DFT results

Q: What does r²SCAN+rVV10 give for ordered Hg0.45Zn0.55Se0.8S0.2 (I-4, tetragonal)?
A: The E_b (hydrogenic donor) is 4.6 meV, the a_B* of a hydrogen-like donor is 106.9 angstrom and the ε_static (point-charge screening) is 14.6.

Q: What does HSE06, as a correction to r²SCAN+rVV10 give for a (001)-oriented TlAlS2 surface (C2/c, monoclinic)?
A: The HSE06 electron affinity is 3.56 eV.

Q: What does r²SCAN+rVV10 give for a (10-10)-oriented ordered Cd0.75Zn0.25Te surface (P6_3mc, hexagonal)?
A: The surface energy per unit area is 0.34 J/m².

Q: What does HSE give for Cd3Te2Br2 (P-4m2, tetragonal)?
A: The calculated band-gap energy is 1.89 eV.

Q: What does GGA-PBEsol give for LaHfN2 (R-3m, rhombohedral)?
A: The shear modulus μ is 117 GPa and the Young modulus is 291 GPa.

Task: estimate the r²SCAN result for MoSn15Ge8Si7As (P1, triclinic).
Answer: maximum local magnetic moment 1.89 μ_B, saturation magnetic polarisation J_s 0.00 T and energy of the lowest non-ferromagnetic order relative to the ferromagnetic state -10 meV per magnetic atom

Q: What does HSE give for 9R-Si (R-3m)?
A: The calculated band-gap energy is 1.05 eV.
Experiment gives Si (diamond structure, Fd-3m) a band gap of 1.12 eV.

Task: estimate the r²SCAN+rVV10 result for LiVO2(OH)2 (C2, monoclinic).
Answer: volume 10.5 Å³/atom

Q: What does r²SCAN+rVV10 give for chalcopyrite BeSiP2?
A: The bulk modulus K is 101 GPa.

Q: What does r²SCAN give for Ac2FeAlO6 (Fm-3m, cubic)?
A: The bulk modulus K is 193 GPa.

Task: estimate the r²SCAN+rVV10 result for ordered Sc0.125Al0.875N (Cm, monoclinic).
Answer: ρ_calc 3.32 g cm⁻³, energy relative to the most stable decomposition products 88 meV/atom and cohesive energy E_c 5.96 eV per atom

Q: What does HSE give for ordered Ga0.75Al1.25O3 (Imma, orthorhombic)?
A: The volume is 9.7 Å³/atom.

Task: estimate the r²SCAN result for a (001)-oriented TiFeSb surface (P4_2/mmc, tetragonal).
Answer: surface energy per unit area 1.38 J/m²

Task: estimate the r²SCAN result for Ti3VO4 (Pm-3n, cubic).
Answer: volume 10.8 Å³/atom

Task: estimate the vdW-DF3-opt2 result for Al2S3 (aluminium sulfide) (P-3m1, trigonal).
Answer: net magnetization 0.00 Bohr magnetons per atom

Q: What does r²SCAN+rVV10 give for KTeOF5 (P4/nmm)?
A: The self-trapping energy of the hole polaron is 1.40 eV and the STH level depth is 3.06 eV.